Calculated properties

Formula, Space group, Case, Method, Surface energy per unit area [J/m2]
manganese gallium germanide MnGaGe, "I4/mmm, tetragonal", "(001) surface plane, 11.5 Å thick film", GGA-PBEsol, 1.3